Within r²SCAN+U, Ni3BBrO8 [R-3m, #166] is found to have a formation energy of -0.79 eV per atom.
ScMo3Mn8Al6C6 [Cm, #8] was studied in r2SCAN meta-GGA, where its volume equals 12.1 Å³ per atom.
Within r²SCAN+rVV10, the (01-15) surface plane of CuCr2S3Br [R-3m, #166] (remark: may be polar) is found to have a surface energy of 0.93 J/m².
MoRe3C2 [P-6m2, #187] was studied in r2SCAN meta-GGA, where its formation energy equals -0.09 eV per atom.
Within r2SCAN meta-GGA, VO2F (vanadium dioxyfluoride) [Cc, #9] is found to have a formation energy of -2.64 eV per atom.
Within r²SCAN+D4, MoS2 (molybdenum disulphide) [I-42d, #122] is found to have a computed band gap of 0.00 eV.
Mn2Al2C3 [R-3m] was studied in DFT (PBEsol), where its formation energy equals 0.14 eV per atom.
SrTiInSi2 [Cmcm, #63] was studied in r2SCAN meta-GGA (remark: the magnetic order is undecided), where its net magnetic moment equals 0.00 μB per atom.